DFT results

| Compound | Symmetry | Case | Method | Remark | Result | lab value |
|---|---|---|---|---|---|---|
| Ba2BiScO6 | Fm-3m | - | DFT (r2SCAN) | - | net moment 0.00 μB/atom | - |
| AlP3O9 | P2_1/c | - | r²SCAN+rVV10 | - | density 2.14 g/cm³; energy above competing phases 22 meV/atom; cohesive energy 5.65 eV/atom | AlP3O9 (tetragonal): density = 2.78 g/cm³ |
| AgBI4 | Cc | - | DFT (r2SCAN) | - | volume 39.0 Å³/atom | - |
| FeSbO4 | P21212 | - | r²SCAN+U | - | spin polarisation of a current along its best direction 0.0 %; largest altermagnetic splitting 0.00 eV; mean altermagnetic splitting 0.000 eV; lead of the best altermagnetic order over the best other -1.4 meV per magnetic atom | - |
| Ba2SnTcO6 | P4/mmm | - | DFT (r2SCAN) | - | largest atomic moment 1.58 μB; magnetisation 0.00 T; lead of parallel spins over the best other order -267 meV per magnetic atom | - |
| cubic NaSbO3 | Fd-3m | - | DFT-PBEsol | - | density 4.70 g/cm³ | NaSbO3 (brizziite, R-3): density = 4.95 g/cm³ (calculated from X-ray cell) |
| Ca4Cu3Zn2P5 | P6_3/mmc | - | DFT (r2SCAN) | - | energy of formation -0.94 eV/atom | - |
| HfCu | P4/nmm | ISPIN = 1 | DFT-PBE | - | volume 17.1 Å³/atom | - |
| VAl | Cmmm | ISPIN = 1 | DFT (r2SCAN) | - | shear modulus 85 GPa; Young's modulus 216 GPa | - |
| (NH4)2KMoF6 | Fm-3m | - | DFT (r2SCAN) | the magnetic order is undecided | net moment 0.17 μB/atom | - |
| TiSbTe2 | P-3m1 | - | r²SCAN+D4 | - | density 6.03 g/cm³; states at Fermi level 0.41 per eV per atom | - |
| TiTc2Si | Fm-3m | - | DFT (r2SCAN) | - | bulk modulus 245 GPa | - |
| Rb2WNCl5 | I4/mmm | - | r²SCAN+rVV10 | - | density 3.71 g/cm³; energy above competing phases 2 meV/atom; cohesive energy 3.97 eV/atom | - |
| GdFe2Si2 | I4/mmm | - | DFT (r2SCAN) | - | largest atomic moment 7.08 μB; magnetisation 1.79 T; size of the spin polarisation at Fermi level 21 %; lead of parallel spins over the best other order 11 meV per magnetic atom | - |
| ZnB2O4 | I-42d | - | DFT (r2SCAN) | - | energy of formation -2.31 eV/atom | - |
| Ba2TiReO6 | Fm-3m | - | DFT (r2SCAN) | - | magnetisation 0.00 T; lead of parallel spins over the best other order -203 meV per magnetic atom | - |